Q: What does optB88-vdW give for hexagonal TaMoSe4 [P-6m2] (under uniaxial strain of +1.2% in the [1-100] direction)?
A: The density of states within about 0.2 eV of the Fermi energy is 0.439 states/eV per atom.

Q: What does GGA-PBE give for trigonal ScAlN2 [P3m1]?
A: The formation energy from the elements is -1.4 eV/atom.

Task: estimate the rev-vdW-DF2 result for trigonal PbGe2C [P3m1] (-3% biaxial strain parallel to (0001)).
Answer: density of states within about 0.2 eV of the Fermi energy 0.429 states/eV per atom, Fermi-surface average of v_F 5.836 10⁵ m/s and average in-plane normal stress (+ tensile, − compressive) -7.250 GPa

Task: estimate the GGA-PBE result for orthorhombic tungsten trioxide (WO3) [Cmcm] (+3.6% strain along [001], no Poisson relaxation) (remark: doubtful).
Answer: hole effective mass (harmonic mean over directions) 1.762 m0

Q: What does PET-OMAD-S+D3(BJ) (machine-learned potential) give for rhombohedral LiNbS3 [R3c]?
A: The cell volume per atom is 18 A^3/atom.

Task: estimate the GGA-PBEsol result for monoclinic InAl3N4 [Cm] (under uniaxial strain of -0.5% in the [001] direction).
Answer: E(ε) − E(0) 0.244 meV per atom and axial stress under uniaxial loading (tensile positive) -1.256 GPa

Task: estimate the GGA-PBEsol result for cubic BePr3PSe4 [P-43m].
Answer: DOS at E_F 3.028 states/eV per atom, spin polarization P close to the Fermi level 100 % and largest local spin magnetic moment μ_spin 1.945 μ_B

Q: What does GGA-PBEsol give for ZrGeO4 [Cmmm]?
A: The theoretical E_g is 1.4 eV.

Q: What does GGA-PBEsol give for CsCrP2Se7 [C2] (-0.5% uniaxial strain along [100])?
A: The largest local spin magnetic moment μ_spin is 2.866 μ_B.

Task: estimate the WC result for alpha-titanium aluminum carbide 312 (under uniaxial strain of -1.5% in the [0001] direction).
Answer: cell volume per atom 12 A^3/atom

Task: estimate the PET-MAD-S 1.6 (machine-learned potential) result for trigonal In4AlGaSb6 [P3m1] (under biaxial strain of -2.4% in the (0001) plane, other dimensions fixed).
Answer: E(ε) − E(0) 13.37 meV per atom and average in-plane normal stress (+ tensile, − compressive) -2.820 GPa

Task: estimate the LDA result for hexagonal FeVS2Se2 [P-6m2] (in the unit cell of FeTaS2Se2).
Answer: total magnetic moment per atom 0.3 μB/atom

Task: estimate the SevenNet-0 (machine-learned potential) result for trigonal NiCuAl [P3m1].
Answer: G_Hill 38.47 GPa, VRH Young's modulus 104.9 GPa, single-crystal elastic constant C11 155.5 GPa, single-crystal elastic constant C12 111.2 GPa, single-crystal elastic constant C13 98.84 GPa and single-crystal elastic constant C33 233.2 GPa

Q: What does PW91 give for monoclinic AuAg3Sn4 [P2/m]?
A: The B_0 is 62 GPa.

Q: What does GGA-PBE give for WC-type molybdenum monocarbide ([1-100]–[11-20] shear strain: +2.25%)?
A: The softest optical mode frequency at q = 0 (negative if unstable) is 516.8 1/cm.

Task: estimate the GGA-PBE result for ZrTiN2 [P4/mmm] (-2.4% biaxial strain in the (001) plane).
Answer: cell volume per atom 11 A^3/atom